First-principles data

Mn substituting for Al at the Σ5 (310)[001] symmetric tilt grain boundary in L12 Al3Sc (substituting for Al 2.5 Å from the boundary plane, one solute atom per 1.06 nm²) was studied in r²SCAN (remark: not checked against measurements), where its E_seg vs. substitutional solute in bulk Al3Sc (E_seg < 0: segregation favored) equals -0.61 eV.